Simulation summary

crystal & symmetry & theory & bulk modulus [GPa] & lab value \\
\hline
AsSeCl & P6$_3$mc & rVV10 & 33 & - \\
PtAg$_3$ & R$\bar{3}$m & EAM (force field) & 128 & - \\
Zr$_3$Ge$_2$ & P4/mbm & GGA-PBEsol & 135 & - \\
ordered Mg$_{0.25}$Hg$_{0.25}$Zn$_{0.5}$Se & I$\bar{4}$ & GGA-PBEsol & 56 & - \\
La$_3$FeAu & C2/m & MACE-MPA-0 (machine-learned potential) & 19 & - \\
Hg3Zn2SeTe4 & Imm2 & Stillinger-Weber (force field) & 48 & - \\
Zr$_2$Ti$_2$BiSb & I4mm & GGA-PBEsol & 120 & - \\
AlN & F-43m & r²SCAN & 210 & AlN (wurtzite, P63mc): bulk modulus 210 GPa (300 K) \\
AlGaPbBr6 & R3 & r²SCAN+D3(BJ) & 9 & - \\
V$_8$Sn & I4/mmm & GGA-PBEsol & 180 & - \\
La$_2$AgF$_8$ & C2/m & SevenNet-l3i5 (machine-learned potential) & 33 & - \\
Hf$_5$VNb$_2$Co$_4$ & I4/mmm & SevenNet-0 (machine-learned potential) & 155 & - \\
LaCu3P2 & C2/m & r²SCAN & 88 & - \\
Pb$_3$Zn$_2$S$_5$ & C2/m & GGA-PBEsol & 34 & - \\
chalcopyrite MgSnAs$_2$ & - & HSE & 54 & - \\
TaPt$_4$ & I4/m & PET-MAD-S 1.6 (machine-learned potential) & 211 & - \\
Ti5Fe4Ga & P4/mmm & GGA-PBEsol & 184 & - \\
Ca$_2$AgGa$_5$ & Cmcm & GGA-PBEsol & 59 & - \\
Pd$_3$Te$_4$ & Fd$\bar{3}$m & HSE12s & 82 & - \\
BiInS3 & Pnma & GGA-PBEsol & 41 & - \\
La$_2$Hf$_2$O$_5$Se$_2$ & I4/mmm & GGA-PBEsol & 120 & - \\
Fe2Rh6B & Fm-3m & PET-OMat-S (machine-learned potential) & 245 & - \\
Sb$_4$SiSe$_4$S$_4$ & Imm2 & GGA-PBEsol & 37 & - \\
TaMn$_2$Co$_3$ & Cmmm & MACE-MPA-0 (machine-learned potential) & 189 & - \\